According to r2SCAN's bands fitted to HSE06's (with spin-orbit coupling), chalcopyrite copper indium telluride (temperature: 300, bands: hse06, carriers: holes, doping: 19) has a HSE06+SOC band gap of the bands used of 0.81 eV.

At the r2SCAN's bands fitted to HSE06's (with spin-orbit coupling) level, Sn3TeSe2 (space group Pnma) (temperature: 600, bands: hse06, carriers: electrons, doping: 19) shows a HSE06+SOC band gap of the bands used of 0.74 eV.

According to r2SCAN's bands fitted to HSE06's (with spin-orbit coupling), BaMgCdSb2 (space group Pnma) (temperature: 600, bands: hse06, carriers: electrons, doping: 19) has a HSE06+SOC band gap of the bands used of 0.74 eV.

According to r2SCAN's bands fitted to HSE06's (with spin-orbit coupling), Cd4AsP3 (space group P21) (temperature: 600, bands: hse06, carriers: holes, doping: 19) has a HSE06+SOC band gap of the bands used of 0.99 eV.

At the r2SCAN's bands fitted to HSE06's (with spin-orbit coupling) level, Ag2InGaTe4 (space group I-4) (temperature: 900, bands: hse06, carriers: holes, doping: 19) shows a HSE06+SOC band gap of the bands used of 0.93 eV.

At the r2SCAN's bands fitted to HSE06's (with spin-orbit coupling) level, Ga5Sb4P (space group I-4) (temperature: 900, bands: hse06, carriers: holes, doping: 19) shows a HSE06+SOC band gap of the bands used of 0.88 eV.

At the r2SCAN's bands fitted to HSE06's (with spin-orbit coupling) level, AgCuWTe4 (space group I222) (temperature: 600, bands: hse06, carriers: holes, doping: 19) shows a HSE06+SOC band gap of the bands used of 0.96 eV.

At the r2SCAN's bands fitted to HSE06's (with spin-orbit coupling) level, CuAsTe (space group C2/c) (temperature: 600, bands: hse06, carriers: electrons, doping: 19) shows a HSE06+SOC band gap of the bands used of 0.43 eV.

According to r2SCAN's bands fitted to HSE06's (with spin-orbit coupling), CuGaTeSe (space group Cc) (temperature: 600, bands: hse06, carriers: holes, doping: 19) has a HSE06+SOC band gap of the bands used of 1.26 eV.

According to r2SCAN's bands fitted to HSE06's (with spin-orbit coupling), ScGeAsTe4 (space group Pnma) (temperature: 900, bands: hse06, carriers: holes, doping: 19) has a HSE06+SOC band gap of the bands used of 0.46 eV.

At the r2SCAN's bands fitted to HSE06's (with spin-orbit coupling) level, Ag3Cu3P2S8 (space group P1) shows a HSE06+SOC band gap of the bands used of 2.34 eV.

At the r2SCAN's bands fitted to HSE06's (with spin-orbit coupling) level, CsCu3S2 (space group P-3m1) (temperature: 900, bands: hse06, carriers: holes, doping: 19) shows a HSE06+SOC band gap of the bands used of 2.67 eV.

According to r2SCAN's bands fitted to HSE06's (with spin-orbit coupling), antimony triselenide (space group P21/m) (temperature: 600, bands: hse06, carriers: electrons, doping: 19) has a HSE06+SOC band gap of the bands used of 0.58 eV.

At the r2SCAN's bands fitted to HSE06's (with spin-orbit coupling) level, Ag2HgSiTe4 (space group Pc) (temperature: 600, bands: hse06, carriers: electrons, doping: 19) shows a HSE06+SOC band gap of the bands used of 0.92 eV.

According to r2SCAN's bands fitted to HSE06's (with spin-orbit coupling), PbCu2O2 (space group C2/c) (temperature: 600, bands: hse06, carriers: electrons, doping: 19) has a HSE06+SOC band gap of the bands used of 1.57 eV.

According to r2SCAN's bands fitted to HSE06's (with spin-orbit coupling), CsSnSb (space group P3m1) (temperature: 600, bands: hse06, carriers: holes, doping: 19) has a HSE06+SOC band gap of the bands used of 0.27 eV.

At the r2SCAN's bands fitted to HSE06's (with spin-orbit coupling) level, Sr2ZnAs2 (space group Ibam) (temperature: 600, bands: hse06, carriers: holes, doping: 19) shows a HSE06+SOC band gap of the bands used of 1.04 eV.

At the r2SCAN's bands fitted to HSE06's (with spin-orbit coupling) level, MgCdSb4 (space group C2221) shows a HSE06+SOC band gap of the bands used of 0.37 eV.

At the r2SCAN's bands fitted to HSE06's (with spin-orbit coupling) level, kesterite-type Ag2ZnGeS4 shows a HSE06+SOC band gap of the bands used of 2.15 eV.

According to r2SCAN's bands fitted to HSE06's (with spin-orbit coupling), CaBi2O6 (space group P-31m) has a HSE06+SOC band gap of the bands used of 2.67 eV.

At the r2SCAN's bands fitted to HSE06's (with spin-orbit coupling) level, Lu2Al3C3N (space group P63/mmc) (temperature: 900, bands: hse06, carriers: electrons, doping: 19) shows a HSE06+SOC band gap of the bands used of 0.68 eV.

At the r2SCAN's bands fitted to HSE06's (with spin-orbit coupling) level, MgHg3Te4 (space group P-43m) (temperature: 600, bands: hse06, carriers: holes, doping: 19) shows a HSE06+SOC band gap of the bands used of 0.48 eV.

According to r2SCAN's bands fitted to HSE06's (with spin-orbit coupling), BaCu2O4 (space group Cmmm) (temperature: 900, bands: hse06, carriers: electrons, doping: 19) has a HSE06+SOC band gap of the bands used of 2.67 eV.

At the r2SCAN's bands fitted to HSE06's (with spin-orbit coupling) level, Cu2HfSe3 (space group C2/m) (temperature: 600, bands: hse06, carriers: holes, doping: 19) shows a HSE06+SOC band gap of the bands used of 1.15 eV.